| crystal | case | theory | remark | result |
|---|---|---|---|---|
| gaseous Ge(CF3) | name: (trifluoromethyl)germanium | B2GP-PLYP-D3(BJ)//ωB97X-D3(BJ) | not checked against measurements | vertical ionization potential 8.29 eV; IP_ad (cation rearranges during geometry optimization) 7.23 eV; vertical electron affinity 1.59 eV; adiabatic electron affinity (AEA) 1.72 eV; anion VDE 1.81 eV |
| gaseous Ir(hfac)(cod) | name: (1,5-cyclooctadiene)(hexafluoroacetylacetonato)iridium | r2SCAN-D4//ωB97X-D3(BJ) | not checked against measurements | vertical ionization potential 7.47 eV; adiabatic ionisation energy 7.37 eV; vertical electron affinity 1.34 eV; adiabatic electron affinity (AEA) 1.87 eV; anion VDE 2.05 eV |
| gaseous Ge(OH)(hfac) | name: (hexafluoroacetylacetonato)(hydroxo)germanium | ωB97M-V//ωB97X-D3(BJ) | not checked against measurements | vertical ionization potential 9.95 eV; adiabatic ionisation energy 9.14 eV; vertical electron affinity 1.44 eV; adiabatic electron affinity (AEA) 2.17 eV; anion VDE 2.78 eV |
| gaseous MnCl(CO)3 | name: tricarbonylchloromanganese | PBE0-D3(BJ)//ωB97X-D3(BJ) | not checked against measurements; the double hybrid and the other functionals disagree | vertical ionization potential 9.30 eV; anion VDE 2.47 eV |
| gaseous NiF(dmamp) | name: (1-dimethylamino-2-methyl-2-propoxo)fluoronickel | ωB97M-V//ωB97X-D3(BJ) | not checked against measurements; spin-contaminated | vertical ionization potential 8.92 eV |
| gaseous PdO2 | name: palladium dioxide | r2SCAN-D4//ωB97X-D3(BJ) | not checked against measurements; a ground state's spin is unsure | vertical ionization potential 10.21 eV; adiabatic ionisation energy 10.26 eV; adiabatic electron affinity (AEA) 2.97 eV; anion VDE 2.98 eV |
| gaseous W(CO)5(OH2) | name: aquapentacarbonyltungsten | PBE0-D3(BJ)//ωB97X-D3(BJ) | not checked against measurements | vertical ionization potential 7.83 eV; adiabatic ionisation energy 7.62 eV; vertical electron affinity 1.11 eV; AEA to a weakly bound anionic complex of fragments 1.65 eV; anion vertical detachment energy (anion consists of loosely bound fragments) 2.77 eV |
| gaseous SnHBr2 | name: dibromohydridotin | B2GP-PLYP-D3(BJ)//ωB97X-D3(BJ) | not checked against measurements | vertical ionization potential 8.79 eV; adiabatic ionisation energy 7.93 eV; vertical electron affinity 2.56 eV; adiabatic electron affinity (AEA) 3.30 eV; anion VDE 3.70 eV |
| gaseous TiI3 | name: titanium triiodide | r2SCAN-D4//ωB97X-D3(BJ) | - | vertical ionization potential 8.01 eV |
| gaseous VOBr3 | name: tribromooxovanadium | PBE0-D3(BJ)//ωB97X-D3(BJ) | not checked against measurements | vertical ionization potential 10.49 eV; adiabatic ionisation energy 10.45 eV; vertical electron affinity 3.10 eV; adiabatic electron affinity (AEA) 3.61 eV; anion VDE 3.99 eV |
| gaseous V(OH) | name: hydroxovanadium | B2GP-PLYP-D3(BJ)//ωB97X-D3(BJ) | not checked against measurements | vertical ionization potential 6.85 eV; adiabatic ionisation energy 6.73 eV; vertical electron affinity 0.67 eV; adiabatic electron affinity (AEA) 0.71 eV; anion VDE 0.74 eV |
| gaseous MoCl4(NMe2) | name: tetrachloro(dimethylamido)molybdenum | B2GP-PLYP-D3(BJ)//ωB97X-D3(BJ) | not checked against measurements; spin-contaminated | vertical ionization potential 7.89 eV; adiabatic ionisation energy 7.77 eV; vertical electron affinity 3.30 eV; adiabatic electron affinity (AEA) 3.57 eV; anion VDE 3.84 eV |
| gaseous H3PO4 | name: phosphoric acid | CCSD(T)//ωB97X-D3(BJ) | - | vertical ionization potential 11.63 eV |
| gaseous CoFCl | name: chlorofluorocobalt | ωB97M-V//ωB97X-D3(BJ) | not checked against measurements | vertical ionization potential 11.09 eV; adiabatic ionisation energy 10.90 eV; vertical electron affinity 2.25 eV; adiabatic electron affinity (AEA) 2.31 eV; anion VDE 2.39 eV |
| gaseous Rh(Me-amd)(CO)2 | name: dicarbonyl(N,N'-dimethylacetamidinato)rhodium | B2GP-PLYP-D3(BJ)//ωB97X-D3(BJ) | not checked against measurements | vertical ionization potential 7.84 eV; adiabatic ionisation energy 7.47 eV; adiabatic electron affinity (AEA) 0.45 eV; anion VDE 1.51 eV |
| gaseous TiMe | name: methyltitanium | PBE0-D3(BJ)//ωB97X-D3(BJ) | not checked against measurements | vertical ionization potential 6.48 eV; adiabatic ionisation energy 6.44 eV; vertical electron affinity 0.56 eV; adiabatic electron affinity (AEA) 0.59 eV; anion VDE 0.60 eV |